First-principles data

the transition state of the gas-phase abstraction ZrF4 + GeH3 → ZrF3 + GeH3F, doublet path / ωB97X-D3(BJ) / Zr-F distance (breaking bond): 2.24 Å / Zr-F Mayer bond order (breaking bond): 0.27 / Ge-F distance (forming bond): 1.84 Å / Ge-F Mayer bond order (forming bond): 0.62
F-Ge(110) surface with each top Ge atom singly terminated, etch step (*Ge)(*GeF)GeF2 + H2O(g) → (*Ge)GeF2(OH) + *GeHF (H2O breaking the Ge-Ge chain bond; once the site has reacted with 1 F2), simulation box with 1.36 nm² in-plane area / transition-state theory on HSE06-D3(BJ)//r2SCAN+rVV10 with a ωB97M-V cluster correction (remark: r2SCAN+rVV10 missed its lab check on barriers) / log10 of the rate of crossing the barrier in s⁻¹ (from the gas at 1 Torr, per free site, 25 °C): -5.6 / log10 of the rate of crossing the barrier in s⁻¹ (from the gas at 1 Torr, per free site, 250 °C): -2.7 / log10 of the rate of crossing the barrier in s⁻¹ (from the gas at 1 Torr, per free site, 600 °C): -1.0 / log10 of the rate constant of crossing the barrier in s⁻¹ (from the adsorbed state, 25 °C): -4.8 / log10 of the rate constant of crossing the barrier in s⁻¹ (from the adsorbed state, 250 °C): 2.4 / log10 of the rate constant of crossing the barrier in s⁻¹ (from the adsorbed state, 600 °C): 6.3
reaction Ir(C2H4)2(acac)* → Ir(CH3C(O)CC(CH3)O)(C2H4)2* + H* on Ir(111) precovered with 6.2 CH3 per nm², 1.61 nm² cell, acac: acetylacetonate / r2SCAN+rVV10//rev-vdW-DF2 (remark: the same calculation in rev-vdW-DF2 missed its lab check on clean surfaces' barriers; it binds differently on the clean surface) / energy of the transition state less that on the clean surface, both relative to the gas: 2.37 eV
gaseous Ca(OH)2, name: dihydroxocalcium / binary-encounter-Bethe (BEB) theory on G0W0 levels//ωB97X-D3(BJ) (remark: this method missed its lab check) / peak total electron-impact ionization cross section: 7.90 Å²
InAl7N8 in Cm, Li on Al's site, an ordered alloy, on the 2a site with 4 N neighbours at a mean 1.91 Å, with the pure elements as reservoirs / r2SCAN with HSE06 band edges (remark: a lower state may be missing; not checked against measurements) / formation energy with Fermi level in mid gap: 4.30 eV / most stable charge with Fermi level in mid gap: -2 e
SnO₂ glass, reaction Sn-O + NH3 → Sn-NH2 + H-O of one molecule with one Sn-O bond, after reaction at a representative 2.12 Å Sn–O bond, attacked Sn with 6 O neighbours, leaving O with 4 Sn at 95°, 100°, 117° to the bond / r2SCAN+rVV10 (remark: a learned potential made the glass; other bonds change too) / distance from the attacked Sn to the leaving O: 2.87 Å / distance from the attacked Sn to the molecule's N: 2.14 Å / distance from the molecule's N to the transferred H: 1.83 Å / distance from the leaving O to the transferred H: 0.97 Å
amorphous Ga-Zn mixed oxide with a molar Ga-to-Zn ratio of 5:1, O atom (bonded to 3 Ga; 2.60 Å from the defect) at an O vacancy (charge +2; the missing O was bonded to 3 Ga and 1 Zn; nearest metals Zn at 2.3 Å, Ga at 2.4 Å, Ga at 2.5 Å, Ga at 2.6 Å and Ga at 3.2 Å) / DFT (r2SCAN) (remark: not checked against measurements; a learned potential made the glass; includes a lasting rearrangement of the glass; without the cell's charged background, about 0.2 eV higher per unit of positive charge; with the core hole its sign may differ) / initial-state O 1s binding-energy shift (relative to its element's mean in the defect-free film): 0.67 eV / initial-state O 1s binding-energy shift (relative to the same atom without the defect): 0.18 eV
amorphous In-Zn mixed oxide with a molar In-to-Zn ratio of 5:1, In atom (bonded to 6 O at 2.17 to 2.30 Å), quenched structure 6, no defects / LAK on r2SCAN geometries (remark: such values missed their lab check, which had only other elements; a learned potential made the glass) / quadrupole coupling C_Q of ¹¹⁵In: 168 MHz
amorphous In-Ga mixed oxide with a molar In-to-Ga ratio of 3:1, O atom (of a hydroxyl; neighbours In at 2.24 Å (which has 6 O), In at 2.28 Å (5 O), In at 2.33 Å (6 O); H at 1.004 Å; 1.0 Å from the defect) at interstitial H (charge +1; as a hydroxyl; nearest metals In at 2.6 Å, In at 2.6 Å, In at 2.6 Å, In at 2.8 Å and In at 3.2 Å), smeared by 1 eV, energy axis anchored to the peak position measured for ZnO / r2SCAN with half a core hole (remark: not checked against measurements; a learned potential made the glass; includes a lasting rearrangement of the glass) / peak cross-section of the O K-edge absorption (1st of 3 peaks): 0.69 Mb / peak cross-section of the O K-edge absorption (2nd of 3 peaks): 1.21 Mb / peak cross-section of the O K-edge absorption (3rd of 3 peaks): 1.29 Mb
α-In₂Se₃-like In₂S₃ homobilayer in AbBcA BaCcB registry (bottom layer tetrahedral side down, top layer tetrahedral side up), under a normal load of 8 GPa, stacking sequence read from the bottom, uppercase = anion / rev-vdW-DF2 with spin-orbit coupling (remark: not checked against measurements; a layer's own planes slip at some shifts, so it may keep its form only by symmetry) / valence band maximum relative to the vacuum above (at 0.41 of the way from Γ to K): -5.025 eV / share of the valence band maximum on layer 1 from the bottom: 49 % / share of the valence band maximum on layer 2 from the bottom: 51 % / conduction band minimum relative to the vacuum above (at Γ): -4.644 eV / share of the conduction band minimum on layer 1 from the bottom: 51 % / share of the conduction band minimum on layer 2 from the bottom: 49 %
Fe(110) with an adatom, reaction Fe* + 2 HCl(g) + TMEDA(g) → FeCl2(TMEDA)(g) + H2(g) (TMEDA = tetramethylethylenediamine) at the added Fe atom (originally bonded to 4 Fe), periodic surface cell, 1.44 nm² in area / rev-vdW-DF2//r2SCAN+rVV10 (remark: not checked against measurements) / overall reaction energy per atom removed: -1.86 eV
bare rutile-phase TiO₂ (110) substrate, F atom (in F4Mo; bonded to Mo; F-Mo 1.91 Å) of reacted MoF6 (split into F4MoO (with O from the slab, on O and Ti) and 2 × F (on Ti)), adsorbed at a surface density of 0.87 × 10¹⁴ per cm² / HSE06 ΔSCF on r2SCAN+rVV10 geometries (remark: not checked against measurements; other products may be lower) / core-level F 1s binding-energy shift (relative to F bonded to Mo in gaseous MoF6): -4.27 eV
amorphous 2:3:1 indium-gallium-zinc oxide, O atom (bonded to 1 In and 2 Ga; 1.66 Å from the defect) at an O vacancy with one H 5.5 Å away (charge +1; as H on metal; the missing O was bonded to 1 In and 2 Ga; the metals nearest to the vacant site are Ga at 1.8 Å, Ga at 2.1 Å, In at 2.3 Å, Ga at 2.8 Å and Ga at 3.3 Å) / HSE06 on r2SCAN geometries (remark: such values missed their lab check; a learned potential made the glass) / quadrupole coupling C_Q of ¹⁷O: 5.77 MHz
CH3CH(CH3)OH adsorbed on Rh(111) precovered with 1.9 (Cp) per nm², 1.57 nm² cell / rev-vdW-DF2 (remark: this method missed its lab check on clean surfaces; the clean surface's cell may differ in width) / change in adsorption energy from the clean surface (positive if weaker): 0.14 eV
bare, unpassivated (100) TiN, surface Ti atom (bonded to 5 N, and to C of the adsorbate; 0.2 Å above the adsorbate-free surface's top heavy atom) beside the adsorbed product of the step AlMe2Cl → AlMeCl* + Me*, adsorbed at a surface density of 0.86 × 10¹⁴ per cm² / r2SCAN ΔSCF on r2SCAN+rVV10 geometries (remark: its lab check passed, but had no case like this; the program warned about the relaxation's electronic state; the product may have lower forms) / core-level Ti 2p3/2 binding-energy shift (relative to the substrate's own line): 0.44 eV / initial-state part of the Ti 2p3/2 shift (relative to the substrate's own line): 0.36 eV / final-state (screening) part of the Ti 2p3/2 shift (relative to the substrate's own line): 0.08 eV
Li-substituted ZnSe (F-43m, 1.56% Li occupancy on the Zn site, 3.4×10²⁰ cm⁻³), neutral dopants arranged periodically, fixed undoped r2SCAN cell, without spin-orbit interaction / DFT (r2SCAN) (remark: not checked against measurements) / Fermi level below the valence band edge: 0.088 eV / Fermi level below the conduction band edge: 1.957 eV